With r²SCAN+rVV10, we obtain for KTlAg2Cl6 (space group R3) a mean net atomic charge of K from Bader analysis of 0.86 e, a mean net atomic charge of Tl from Bader analysis of 1.38 e, a mean net atomic charge of Ag from Bader analysis of 0.63 e and a mean net atomic charge of Cl from Bader analysis of -0.58 e.
Calculations on MgSrBaAsP (space group #36) with r²SCAN+rVV10 yield a mean net atomic charge of Ba from Bader analysis of 1.25 e, a mean net atomic charge of Sr from Bader analysis of 1.43 e, a mean net atomic charge of Mg from Bader analysis of 1.55 e, a mean net atomic charge of As from Bader analysis of -2.05 e and a mean net atomic charge of P from Bader analysis of -2.19 e.
With r²SCAN+rVV10, we obtain for YSbOSe2 (space group #129) a mean net atomic charge of Y from Bader analysis of 2.17 e, a mean net atomic charge of Sb from Bader analysis of 1.00 e, a mean net atomic charge of O from Bader analysis of -1.42 e and a mean net atomic charge of Se from Bader analysis of -0.88 e.
With r²SCAN+rVV10, we obtain for KRbCl2 (space group #166) a mean net atomic charge of Rb from Bader analysis of 0.85 e, a mean net atomic charge of K from Bader analysis of 0.85 e and a mean net atomic charge of Cl from Bader analysis of -0.85 e.
With DFT (r2SCAN), we obtain for Zn5Cu4Zr2 (space group #69) a mean net atomic charge of Zr from Bader analysis of 1.56 e, a mean net atomic charge of Cu from Bader analysis of -0.54 e and a mean net atomic charge of Zn from Bader analysis of -0.19 e.
With r²SCAN+U, we obtain for Cr4Tb3LaO12 (space group #6) a mean net atomic charge of La from Bader analysis of 2.13 e, a mean net atomic charge of Tb from Bader analysis of 2.20 e, a mean net atomic charge of Cr from Bader analysis of 1.85 e and a mean net atomic charge of O from Bader analysis of -1.34 e.
With r²SCAN+rVV10, we obtain for C7H13N5 (space group P-1) a mean net atomic charge of C from Bader analysis of 0.26 e, a mean net atomic charge of H from Bader analysis of 0.09 e and a mean net atomic charge of N from Bader analysis of -0.59 e.
With r²SCAN+rVV10, we obtain for Zr2BaSe4 (space group #63) a mean net atomic charge of Ba from Bader analysis of 1.42 e, a mean net atomic charge of Zr from Bader analysis of 1.81 e and a mean net atomic charge of Se from Bader analysis of -1.26 e.
With DFT (r2SCAN), we obtain for EuTa2O6 (space group Pnma) a mean net atomic charge of Eu from Bader analysis of 1.76 e, a mean net atomic charge of Ta from Bader analysis of 3.00 e and a mean net atomic charge of O from Bader analysis of -1.29 e.
Calculations on Ru3V (space group #194) with DFT (r2SCAN) yield a mean net atomic charge of V from Bader analysis of 1.16 e and a mean net atomic charge of Ru from Bader analysis of -0.39 e.
Calculations on Ta2ZrSi (space group #63) with DFT (r2SCAN) yield a mean net atomic charge of Zr from Bader analysis of 1.32 e, a mean net atomic charge of Ta from Bader analysis of 0.18 e and a mean net atomic charge of Si from Bader analysis of -1.68 e.
Calculations on OsTiSrO6 (space group #5) with DFT (r2SCAN) yield a mean net atomic charge of Sr from Bader analysis of 1.71 e, a mean net atomic charge of Ti from Bader analysis of 2.31 e, a mean net atomic charge of Os from Bader analysis of 2.57 e and a mean net atomic charge of O from Bader analysis of -1.10 e.
Calculations on Mg2Ir5GaB2 (space group P4/mbm) with DFT (r2SCAN) yield a mean net atomic charge of Mg from Bader analysis of 1.66 e, a mean net atomic charge of Ir from Bader analysis of -0.86 e, a mean net atomic charge of Ga from Bader analysis of 0.69 e and a mean net atomic charge of B from Bader analysis of 0.15 e.
With r²SCAN+rVV10, we obtain for C10H20Cl3NbO2 (space group P-1) a mean net atomic charge of Nb from Bader analysis of 2.22 e, a mean net atomic charge of H from Bader analysis of 0.05 e, a mean net atomic charge of C from Bader analysis of 0.11 e, a mean net atomic charge of O from Bader analysis of -1.14 e and a mean net atomic charge of Cl from Bader analysis of -0.64 e.
Calculations on Au2SrF8 (space group #97) with DFT (r2SCAN) yield a mean net atomic charge of Sr from Bader analysis of 1.76 e, a mean net atomic charge of Au from Bader analysis of 1.56 e and a mean net atomic charge of F from Bader analysis of -0.61 e.
With DFT (r2SCAN), we obtain for Ga4As3N (space group P-43m) a mean net atomic charge of Ga from Bader analysis of 0.98 e, a mean net atomic charge of As from Bader analysis of -0.81 e and a mean net atomic charge of N from Bader analysis of -1.48 e.
Calculations on Cr2Ca3Si3O12 (space group #230) with r²SCAN+U yield a mean net atomic charge of Ca from Bader analysis of 1.61 e, a mean net atomic charge of Cr from Bader analysis of 1.94 e, a mean net atomic charge of Si from Bader analysis of 3.30 e and a mean net atomic charge of O from Bader analysis of -1.55 e.
Calculations on Na2Ag2PaTe4 (space group C2/m) with r²SCAN+rVV10 yield a mean net atomic charge of Na from Bader analysis of 0.86 e, a mean net atomic charge of Ag from Bader analysis of 0.06 e, a mean net atomic charge of Pa from Bader analysis of 1.89 e and a mean net atomic charge of Te from Bader analysis of -0.93 e.
With DFT (r2SCAN), we obtain for AuCa8P5 (space group #82) a mean net atomic charge of Ca from Bader analysis of 1.41 e, a mean net atomic charge of Au from Bader analysis of -1.12 e and a mean net atomic charge of P from Bader analysis of -2.03 e.
Calculations on AlZn11Mg (space group #12) with DFT (r2SCAN) yield a mean net atomic charge of Mg from Bader analysis of 1.62 e, a mean net atomic charge of Zn from Bader analysis of -0.24 e and a mean net atomic charge of Al from Bader analysis of 0.99 e.
With r²SCAN+rVV10, we obtain for IrTlNa2Cl8 (space group #10) a mean net atomic charge of Na from Bader analysis of 0.88 e, a mean net atomic charge of Tl from Bader analysis of 1.33 e, a mean net atomic charge of Ir from Bader analysis of 1.13 e and a mean net atomic charge of Cl from Bader analysis of -0.53 e.
Calculations on Ag6Sn5 (space group C2/c) with DFT (r2SCAN) yield a mean net atomic charge of Ag from Bader analysis of -0.23 e and a mean net atomic charge of Sn from Bader analysis of 0.28 e.
With r²SCAN+rVV10, we obtain for MgTlSbTe3 (space group #11) a mean net atomic charge of Tl from Bader analysis of 0.48 e, a mean net atomic charge of Mg from Bader analysis of 1.59 e, a mean net atomic charge of Sb from Bader analysis of 0.64 e and a mean net atomic charge of Te from Bader analysis of -0.90 e.
Calculations on Cu4Ba3P4 (space group #164) with DFT (r2SCAN) yield a mean net atomic charge of Ba from Bader analysis of 1.28 e, a mean net atomic charge of Cu from Bader analysis of 0.13 e and a mean net atomic charge of P from Bader analysis of -1.09 e.
With DFT (r2SCAN), we obtain for ZrTaC (space group P3m1) a mean net atomic charge of Zr from Bader analysis of 1.42 e, a mean net atomic charge of Ta from Bader analysis of 0.63 e and a mean net atomic charge of C from Bader analysis of -2.05 e.
Calculations on CdYCsTe3 (space group #63) with r²SCAN+rVV10 yield a mean net atomic charge of Cs from Bader analysis of 0.79 e, a mean net atomic charge of Y from Bader analysis of 1.88 e, a mean net atomic charge of Cd from Bader analysis of 0.48 e and a mean net atomic charge of Te from Bader analysis of -1.05 e.
With DFT (r2SCAN), we obtain for Ca2NiGa2 (space group C2/m) a mean net atomic charge of Ca from Bader analysis of 1.34 e, a mean net atomic charge of Ni from Bader analysis of -0.92 e and a mean net atomic charge of Ga from Bader analysis of -0.88 e.
With r²SCAN+U, we obtain for RbFeSe2O7 (space group #166) a mean net atomic charge of Rb from Bader analysis of 0.91 e, a mean net atomic charge of Fe from Bader analysis of 2.02 e, a mean net atomic charge of Se from Bader analysis of 2.55 e and a mean net atomic charge of O from Bader analysis of -1.15 e.
Calculations on Zn22Pu3 (space group #141) with DFT (r2SCAN) yield a mean net atomic charge of Pu from Bader analysis of 1.25 e and a mean net atomic charge of Zn from Bader analysis of -0.17 e.
Calculations on BaLaCuSe3 (space group Pnma) with r²SCAN+rVV10 yield a mean net atomic charge of Ba from Bader analysis of 1.45 e, a mean net atomic charge of La from Bader analysis of 1.82 e, a mean net atomic charge of Cu from Bader analysis of 0.30 e and a mean net atomic charge of Se from Bader analysis of -1.19 e.
Calculations on PdUGe (space group #62) with DFT (r2SCAN) yield a mean net atomic charge of U from Bader analysis of 1.53 e, a mean net atomic charge of Pd from Bader analysis of -0.89 e and a mean net atomic charge of Ge from Bader analysis of -0.64 e.
Calculations on Cs2GeSe2S (space group #12) with r²SCAN+rVV10 yield a mean net atomic charge of Cs from Bader analysis of 0.81 e, a mean net atomic charge of Ge from Bader analysis of 1.19 e, a mean net atomic charge of Se from Bader analysis of -0.93 e and a mean net atomic charge of S from Bader analysis of -0.94 e.